According to HSE06, GaTlFr2Cl6 [#225] has a theoretical minimum direct band gap of 4.02 eV, a theoretical band gap including spin-orbit coupling of 3.20 eV and a theoretical lowest direct energy gap with spin–orbit effects of 3.92 eV.